DFT results

Compound  Space group  Functional  Result
Fe3NiP8  No. 10  DFT-HSE06  sizes of the largest moments within atomic spheres (Fe) 0.77 μB
LaMgAuTe3  No. 11  r²SCAN shifted to the HSE06 gap + spin-orbit coupling  refractive index at 589 nm (nearly perpendicular to the bc plane) 3.89; refractive index at 589 nm (along b) 4.02; refractive index at 589 nm (at 8° from c) 4.23
Mg8Cu  No. 139  DFT-r2SCAN  nearest neighbours (Mg–Cu) 2.83 Å; nearest neighbours (Mg–Mg) 2.99 Å
SrCaZn  No. 107  DFT-r2SCAN  field gradient Vzz (Sr) -1.62 ×10²¹ V/m²; field gradient's asymmetry (Sr) 0.00; quadrupole coupling size (Sr) 11.9 MHz; highest NQR line (Sr) 1.99 MHz; field gradient Vzz (Ca) 1.08 ×10²¹ V/m²; field gradient's asymmetry (Ca) 0.00
BaTe2  Pnma  r²SCAN+rVV10  shear modulus 22.9 GPa; Young's modulus 56.9 GPa; Poisson ratio 0.24; density 5.96 g/cm³; hydrostatic bulk modulus 37.0 GPa; universal anisotropy index 0.42
NbV4N2  No. 12  DFT-r2SCAN  reflectance (450 nm) 57 %; reflectance (550 nm) 58 %; reflectance (633 nm) 59 %; reflectance (650 nm) 59 %
Lu2Ir3Si5  No. 72  DFT-r2SCAN  interband ε2 (0.5 eV) 75; interband ε2 (0.75 eV) 41; interband ε2 (1 eV) 26; interband ε2 (1.25 eV) 18; interband ε2 (1.5 eV) 19; interband ε2 (2 eV) 13
Mg30CrVO32  No. 123  r²SCAN+U  volume 9.4 Å³/atom
MgNi2Ga2  P-3m1  DFT-r2SCAN  volume 14.3 Å³/atom
Mg6AgSn  No. 123  DFT-r2SCAN  energy of formation -0.10 eV/atom
Zr2Pd9Zn  P4/mmm  DFT-r2SCAN  bulk modulus 176 GPa
NpZn3As3  No. 148  DFT-r2SCAN  site moments (Np) 3.73 μB